DFT results

According to r2SCAN, Ni5AuAgIn5 (space group Cm) has a lattice parameter a of 8.994 Å, a b lattice parameter of 5.372 Å and a c-axis lattice parameter of 8.771 Å.

According to rSCAN, CsRbLi2Mo2O8 (space group #143) (remark: doubtful: it includes the strain energy of another functional's geometry) has a mixing energy relative to RbLiMoO4 and CsLiMoO4 in the P63 structure of 1.650 meV atom⁻¹.

According to RS-DDH, Mg2ZnBN3 (space group P63/mmc) has a computed max. energy gap near E_F of 2.621 eV and a computed energy gap between occupied and unoccupied states of 2.621 eV.

According to HSE06, LaRu2SiAs (space group #107) (remark: doubtful: it includes the strain energy of another functional's geometry) has a formation energy from the elements of -1.06 eV atom⁻¹.

According to PBEsol, Ti3CrAl2C2 (space group #156) has a lattice parameter a of 2.979 Å and a c-axis lattice parameter of 13.34 Å.

At the MS1 level, Mg3Se2S (space group #6) shows an electron band mass of 0.25 m_0.

At the r2SCAN level, Ta2VNi6Zn3 (space group Cmmm) shows a volume of 12.4 Å³/atom.

According to r2SCAN, Mg2La (space group P63/mmc) has a lattice parameter a of 6.230 Å and a c-axis lattice parameter of 10.13 Å.

According to LDA, chlorine on the selenium site (Cl_Se) (site 3 of 7) in Zn8SSe7 (space group #156) (on 1 of 21 sublattice sites) (remark: doubtful: it includes the strain energy of another functional's geometry) has a substitution energy of 1.12 eV.

According to r2SCAN, lead on the aluminum site (Pb_Al) in Cr3Al (space group #223) (on 1 of 8 sublattice sites) has a lattice parameter a of 4.599 Å, a mean dopant–neighbour distance over the 12 closest atoms of 2.664 Å and a relative variation of the volume per atom of 2.428 %.

At the r2SCAN level, a neutral magnesium-on-gold antisite (Mg_Au) in Mg2AuAg (space group #123) (calculated in a cell of 32 atoms) shows a density of states N(E) averaged over approximately E_F ± 0.4 eV of 0.277 states/eV per atom.

According to HISS, the (100) surface of Nb2MnSi2 (space group P4/mbm) (6.3 Å film) (remark: not the ground state) has a net spin moment of 0.43 μB per atom.